DFT results

C diffusion along the Σ5 (210)[001] symmetric tilt grain boundary in fcc Cu | PBEsol (remark: the same calculation in r2SCAN missed its lab check) | barrier to interstitial diffusion of C along [001] 0.65 eV | barrier to interstitial diffusion of C along [1-20] 1.00 eV